Ir(111), with a quarter layer of O in fcc hollows (2×2), Cl atom (bonded to H, and to Ir of the surface; donating an H bond to O) of intact adsorbed HCl, coverage 0.98 per nm²; PBEsol ΔSCF on r²SCAN+rVV10 geometries (remark: not checked against measurements; at best metastable, as a reacted form is lower); Cl 2p3/2 binding energy plus the adsorbate-free surface's work function minus the 2p3/2 binding energy of Cl bonded to H in gaseous HCl: -1.54 eV
anatase polymorph of TiO2 with 1 Mg and 2 Ta incorporated substitutionally at Ti sites for every 16 formula units, lowest arrangement found, stress-free, space group P-4m2, the ideal anatase cell's axes a ≤ b; PBEsol (remark: the same calculation in r2SCAN+rVV10 missed its lab check); soft-mode frequency (E ∥ a): 100 cm⁻¹; wavenumber of the soft transverse optical phonon polarised along b: 100 cm⁻¹; soft-mode frequency (E ∥ c): 313 cm⁻¹; fractional soft-mode contribution to ε_ion along a: 0.14; soft-mode fraction of the ionic dielectric constant along b: 0.14; proportion of the ionic dielectric response along c arising from the soft phonon: 0.52
*Pt(CH3) + *O → *Pt(CH2) + *OH on Pt(111); rev-vdW-DF2 (remark: this method puts whole depositions too far uphill); reaction energy with each species adsorbed separately: 0.06 eV
hydroxylated monoclinic ZrO2(-111), with 4.5 bridging OH per nm², tetrakis(tert-butoxo)hafnium adsorbed, 1.33 nm² cell; HSE06-D3(BJ)//r²SCAN+rVV10 (remark: not checked against measurements; includes a rearrangement of the surface); E_ads of the molecule (negative = bound): -2.89 eV
YRh3Si2 (space group Imma), r2SCAN structure, axes c < a < b; r²SCAN; ballistic conductance per unit area across the (111) plane: 0.204 ×10¹⁵ S/m²
amorphous HfO2 with 6.7 OH per nm², reaction C4H10N* + H* → BuNH2 at a full inhibitor layer of butylamine (bound by BuNH2 + OH* → C4H10N* + H2O; 4.2 per nm²), 1.19 nm² cell; transition-state theory on rev-vdW-DF2//r²SCAN+rVV10 (remark: r2SCAN+rVV10 missed its lab check on layers' densities and losses; one patch of a glass that a learned potential made); log10 of the net turnover frequency in s⁻¹ at 150 °C, neglecting competing reactions: 5.8; log10 of the net turnover frequency in s⁻¹ at 250 °C, neglecting competing reactions: 7.1; log10 of the net turnover frequency in s⁻¹ at 350 °C, neglecting competing reactions: 7.9; log10 of the net turnover frequency in s⁻¹ at 450 °C, neglecting competing reactions: 8.6
the reaction CH3CH2C* → CH3CHC* + H* on Al-terminated RuAl(100); RPBE//rev-vdW-DF2; forward activation barrier from the adsorbed reactant: 0.66 eV
wurtzite ZnO doped with 33.3% Ca on the cation sites, stress-free, one quasi-random Zn32Ca16O48 cell, single domain; HSE06 (remark: the same calculation in r2SCAN+rVV10 missed its lab check); piezoelectric modulus d33: 38.7 pm/V; piezoelectric modulus d31: -15.7 pm/V; piezoelectric modulus d15: -9.9 pm/V; effective d33,f of a film clamped by its substrate, along c: 14.47 pm/V
C2H5 adsorbed at the Ru/Si-terminated (110) face of CsCl-type RuSi; rev-vdW-DF2; minimum adsorbate–surface C–Si distance: 1.93 Å; adsorbate C–H bond length: 1.10 Å; adsorbate C–C bond length: 1.53 Å
Pbca Hf0.5Zr0.5O2 with 6.25% Sc cation-site substitution, 1.56% compensating O-site vacancies and 1.56% uncompensated O-site vacancies, stress-free, one quasi-random Hf15Zr15Sc2O62 cell; PBEsol (remark: not checked against measurements); total energy difference with respect to the polar Pca2_1 polymorph: -12.4 meV per formula unit
(101) surface of α-cristobalite SiO2 with a single-silanol density of 4.9 nm⁻², C atom (in C5H13O2Si; bonded to 3 H and O; one of 2 alike) of the adsorbed product of the step O-H* + Si(nPr)(OMe)3 → O-Si(nPr)(OMe)2* + MeOH, coverage 0.61 per nm²; PBEsol ΔSCF on r²SCAN+rVV10 geometries (remark: not checked against measurements; the product may have lower forms); core-level C 1s binding-energy shift (relative to C bonded to 3 H and O in gaseous Si(nPr)(OMe)3): -0.05 eV
aqueous-phase reaction of NH3 with Si(SiH3)(OH)2-SiH3 (Si cluster model) that breaks the Si-Si bond, 3 further explicit waters, etchant at 1 mol/L, associative path; ωB97M-V/SMD//B3LYP-D4 (remark: this method missed its lab check); Gibbs free energy of association of the separated reactants into the reactant complex at 25 °C: 16.0 kJ/mol; free energy of the Si–N bond-forming transition state TS1 relative to the isolated reactants at 25 °C: 48.8 kJ/mol; relative free energy ΔG of the adduct IM1 at 25 °C (separated reactants taken as zero): 45.7 kJ/mol; Gibbs free energy ΔG at 25 °C of the second transition state, in which the Si–Si bond breaks, referenced to infinitely separated reactants: 89.8 kJ/mol; free energy of intermediate 2, with the bond cleaved and a new group on the centre, relative to the isolated reactants at 25 °C: 84.8 kJ/mol; ΔG(TS3, H transfer) vs. separated reactants at 25 °C: 86.0 kJ/mol
amorphous Al2O3 with 7.2 OH per nm², reacted Al(NMe2)3 (turned into C6H19AlN3 (with H from the slab, on Al and O)), coverage 0.90 per nm²; r²SCAN on r²SCAN+rVV10 geometries (remark: one small patch, and a learned potential made the glass; the surface is metastable, as it has a lower form; other products may be lower); adsorbate-induced vacuum level shift relative to the adsorbate-free surface: -1.10 eV
the first intermediate in the aqueous cleavage of the Si-O bond of Si(OH)2-O in the ring Si(OH)2O(SiH2O)2 (a cluster model of strained SiO2) by acid hydrolysis with H3O⁺, 3 further explicit waters, etchant at 1 mol/L, associative path; at this point: adduct; B3LYP-D4/C-PCM; Si–O distance to the leaving group: 1.653 Å
InGaZnO4 (amorphous), Ga atom (with a share of the trapped electrons; neighbours O at 1.90, 1.92 and 1.94 Å; nearest metal Zn at 2.59 Å; 3.98 Å from the defect) at an O vacancy holding one H (charge -1; as H on metal; the missing O was bonded to 1 In, 2 Ga and 1 Zn; nearest metals Ga at 1.8 Å, Ga at 2.1 Å, In at 2.3 Å, Zn at 2.4 Å and In at 3.7 Å); LAK on r²SCAN geometries (remark: such values missed their lab check; a learned potential made the glass; metals trap two of the electrons, and in HSE06 such forms are almost never as stable as charge +1); nuclear quadrupole coupling constant C_Q of ⁷¹Ga: 11.5 MHz; η_Q: 0.56
[Fe(NO3)(H2O)5]⁺(aq), octahedral, quintet, ligand bound by 1 O; ligand, in any protonation state: nitrate; B3LYP-D4/C-PCM with no outer waters; maximum harmonic vibrational wavenumber: 3833 cm⁻¹